First-principles data

r2SCAN predicts that MnMoN2 (P63/mmc) (remark: doubtful) has a spin polarization near the Fermi level of -17.71 %.